First-principles data

DD-r²SCANH with spin-orbit coupling gives rhombohedral Ca₂P₂TeZn₂ (R-3m, #166) a theoretical bandgap of 1.43 eV.
r²SCAN+D4 gives Ge3Te2Se (P31m) a theoretical bandgap of 0.00 eV.
DFT (r2SCAN) gives hexagonal Ba₂Cd₃KPb₃ (P6₃/mcm, #193) a theoretical bandgap of 0.00 eV.
DFT (r2SCAN) gives monoclinic Cr₅InS₈ (C2/m, #12) a theoretical bandgap of 1.01 eV.